compound & symmetry & method & remark & orientationally averaged effective hole mass (harmonic average) [m_e] \\
\hline
Cu$_{2}$KRbC$_{4}$ & P$\bar{4}$m2, No. 115 & LDA & doubtful & 1.184 \\